Computed values

the neutral VV center in 3C-SiC under (+2, +2, +1.5)% strain was studied in PBE, where its zero-phonon line equals 1.259 eV, its Huang-Rhys factor S equals 0.907 and its Stark dipole along z equals -3.35 D.